Pt3Cd3Pb2 (Pmm2)
functional: GGA-PBE
formation energy: -0.07 eV/atom

MgSiN2 (magnesium silicon nitride) (R3m, #160)
functional: PET-OMAD-S+D3(BJ) (machine-learned potential)
formation energy: -1.05 eV/atom

Sr2RuNbO6 (I4/m, #87)
functional: TPSS
remark: doubtful: it includes the strain energy of another functional's geometry
formation energy: -2.49 eV/atom

Pd2Si3 (P-3m1, #164)
functional: SevenNet-l3i5 (machine-learned potential)
remark: doubtful: it relaxed to a cell whose proportions differ from the given one's by over 8%
formation energy: -0.29 eV/atom

HfSnO4 (P-4m2)
functional: r²SCAN
remark: doubtful: it includes the strain energy of another functional's geometry
formation energy: -2.83 eV/atom

Sn3N4 (tin(IV) nitride) (P31c, #159)
functional: PET-OMAD-S (machine-learned potential)
formation energy: 0.20 eV/atom

La2ScAlO6 (P4/mbm)
functional: RPBE
remark: doubtful: it includes the strain energy of another functional's geometry
formation energy: -3.34 eV/atom

Cd3Pb5O8 (Imm2, #44)
functional: vdW-DF-C09
remark: doubtful: it relaxed to a cell whose proportions differ from the given one's by over 8%
formation energy: -1.08 eV/atom